Compound & Space group & Theory & Mean distance from the Cr site to its 6 nearest neighbours [Å] \\
\hline
CrZrMg2N4 & P2/m & r2SCAN & 2.104 \\
NbCrCN & C2/m & r2SCAN & 2.138 \\